Crystal; Symmetry; Method; Result
Sc2BiSe; R3m; PET-MAD-S 1.6 (machine-learned potential); bulk modulus K 68 GPa
Y4Zn3In; R-3m; r2SCAN; electronic DOS in a window of about ±0.2 eV centered on the Fermi energy 0.771 states/eV per atom